First-principles data

- a-In–Ga–Zn–O with cation ratio In:Ga:Zn = 4:2:3, In atom (bonded to 4 O and 1 H; to 4 O without the defect; 2.18 Å from the defect) at interstitial H (charge -1; as H on metal; nearest metals In at 1.8 Å, In at 2.2 Å, Zn at 2.4 Å, In at 2.5 Å and In at 3.1 Å): r2SCAN meta-GGA (remark: not checked against measurements; a learned potential made the glass; usually not the lowest form at this charge; without the cell's charged background, about 0.2 eV higher per unit of positive charge; with the core hole its sign may differ) initial-state indium 1s core-electron binding energy minus its mean value in the film without defects -0.14 eV, initial-state contribution to the In 1s binding energy shift, referenced to the same atom with no defect present -0.17 eV
- hydrolytic cleavage of the silicon–carbon bond of the low-k organosilicate model compound SiF3-CH3 by H3O⁺ in aqueous acid, 3 further explicit waters, etchant at 1 mol/L, associative path: LC-ωPBE-D3(BJ)/SMD//B3LYP-D4 (remark: this method missed its lab check; probably too high, as the hydronium must stay beside the bond) Gibbs energy change ΔG for forming the prereaction complex from the separated reactants at 25 °C 40.9 kJ mol⁻¹, relative Gibbs energy of TS1 (Si-O bond forming and H transfer, 25 °C, separated reactants taken as zero) 104.0 kJ mol⁻¹, Gibbs free energy at 25 °C of adduct intermediate Int1 referenced to the infinitely separated reactants 80.9 kJ mol⁻¹, free energy of the Si–O bond-forming/H-transfer transition state TS2 at 25 °C relative to the reactants at infinite separation 128.9 kJ mol⁻¹, Gibbs free energy of the second intermediate (adduct) relative to the separated reactants at 25 °C 103.2 kJ mol⁻¹, Int3 adduct free energy vs. free reactants (25 °C) 66.5 kJ mol⁻¹
- alpha-GaN, lithium–hydrogen complex (Li_Ga–H_i), net spin 1 μB at charge 0 and 0 μB at charge -1: HSE06 hybrid DFT mass-weighted displacement ΔQ between charge states 0 and -1 1.80 amu^½ Å, max. atomic displacement, 0/-1 0.15 Å
- Al1 Ni1 (Pm-3m, #221): r2SCAN meta-GGA (remark: not checked against measurements) area-normalised bulk conductance in the ballistic limit ([111] direction, 300 K) 1.08 ×10¹⁵ S/m²
- gaseous Rh(SiH3)(CO), name: carbonyl(silyl)rhodium: binary-encounter-Bethe (BEB) theory on Hartree-Fock orbitals with an ωB97M-V threshold (remark: not checked against measurements; Hartree-Fock's electronic state may differ from DFT's) Maxwellian electron-impact ionization rate coefficient at T_e = 2 eV 5.4e-16 m³/s, Maxwellian electron-impact ionization rate coefficient at T_e = 3 eV 3.6e-15 m³/s, Maxwellian electron-impact ionization rate coefficient at T_e = 5 eV 2e-14 m³/s, Maxwellian electron-impact ionization rate coefficient at T_e = 10 eV 9.6e-14 m³/s
- acac-covered Mo(110), 1.12 nm² cell, acac: acetylacetonate: rev-vdW-DF2 work function at an adsorbate density of 0.9 nm⁻² 4.23 eV, layer-averaged Bader charge of the adsorbates at a surface density of 0.9 nm⁻² -1.63 e, work function at an adsorbate density of 1.8 nm⁻² 3.82 eV, layer-averaged Bader charge of the adsorbates at a surface density of 1.8 nm⁻² -1.65 e, work function at an adsorbate density of 2.7 nm⁻² 3.72 eV, layer-averaged Bader charge of the adsorbates at a surface density of 2.7 nm⁻² -1.97 e
- gaseous Nb(OEt)2⁻, triplet, anion of: diethoxoniobium: ωB97X-D3(BJ) Nb–O distance (center to ligand) 1.916 Å, O–Nb–O interatomic angle 179 °
- rhombohedral YOF (R-3m, #166), gallium-for-yttrium substitution (GaY): r2SCAN meta-GGA Q_Bader(Ga), q = 0 1.92 e, Q_Bader(Ga), q = -2 0.81 e
- aqueous [Zr(OH)6]²⁻, octahedral, singlet: B3LYP-D4/C-PCM with no outer waters highest harmonic frequency 3831 cm⁻¹
- β-Si3N4 (0001) with surface densities of 6.0 nm⁻² for NH2 and 6.0 nm⁻² for NH, Cl atom (bonded to Zr) of intact adsorbed ZrCl4, coverage 0.67 per nm²: r²SCAN ΔSCF on r²SCAN+rVV10 geometries (remark: not checked against measurements) Cl 2p3/2 XPS shift due to initial-state effects, relative to Zr-bound Cl in ZrCl4 vapor -2.14 eV
- amorphous Al2O3 surface bearing 7.2 OH groups per nm², MoO2Cl2 adsorbed on a full inhibitor layer of 1-octanethiol (bound by OctSH + OH* → C8H17S* + H2O; 4.5 per nm²), less one molecule per cell,, 1.11 nm² cell, gas at 10 Pa: transition-state theory on r²SCAN+rVV10 (remark: not checked against measurements; one patch of a glass that a learned potential made; the slab has a lower form; with estimated vibrations) log10 of the equilibrium fractional coverage by the intact molecule at 400 °C, ignoring reactions -6.9
- homogeneous gas reaction in which B(CH3)3 and Zn(C2H5)2 swap ligands to yield B(CH2CH3)(CH3)2 and Zn(C2H5)(CH3): transition-state theory with Eckart tunneling on PBE0-D3(BJ)//ωB97X-D3(BJ) (remark: not checked against measurements) log₁₀ of the rate coefficient in cm³ molecule⁻¹ s⁻¹ at 100 °C in the high-pressure limit -18.4, log₁₀ of the rate coefficient in cm³ molecule⁻¹ s⁻¹ at 200 °C in the high-pressure limit -17.9, log₁₀ of the rate coefficient in cm³ molecule⁻¹ s⁻¹ at 300 °C in the high-pressure limit -17.5, log₁₀ of the rate coefficient in cm³ molecule⁻¹ s⁻¹ at 400 °C in the high-pressure limit -17.1
- the reaction SiH2F* → SiH2* + F* on Ir(111): optB88-vdW//rev-vdW-DF2 (remark: not checked against measurements) reaction energy at infinite separation of the adsorbed species 0.97 eV
- Si–N bond cleavage in the silicon oxynitride cluster model Si(OSiH3)(NH2)2-NHSiH3 by OH⁻ in aqueous solution, 3 further explicit waters, etchant at 1 mol/L, associative path: ωB97M-V/SMD//B3LYP-D4 (remark: this method missed its lab check; the change with temperature is unreliable; ωB97M-V's Si-N barriers are far below those from measured etch rates) Gibbs free energy barrier at 80 °C (largest rise from the reactants or any preceding minimum) 66.5 kJ mol⁻¹, log10(k_Eyring/s⁻¹) per bond at 80 °C with 1 mol/L etchant 3.0
- low-density amorphous InGaZnO4 (5.24 g/cm³), O atom (bonded to 1 In, 1 Ga and 1 Zn; 3.40 Å from the defect) at an O vacancy holding one H (charge -1; as H on metal; the missing O was bonded to 2 In and 1 Zn; nearest metals In at 1.6 Å, In at 1.8 Å, Zn at 2.2 Å, Zn at 2.6 Å and In at 3.4 Å): HSE06 on r²SCAN geometries (remark: such values missed their lab check; a learned potential made the glass; metals trap two of the electrons, and in HSE06 such forms are almost never as stable as charge +1) ¹⁷O quadrupole coupling constant (C_Q) -4.51 MHz
- Ag at the Σ5 (001) twist grain boundary in fcc Cu, one solute atom per 0.64 nm²: DFT (PBEsol) (remark: only its sign in r2SCAN was checked against measurements) Rice-Wang ΔW_sep per solute, most favorable free-surface site on either side of the fracture (< 0 embrittling) -0.17 eV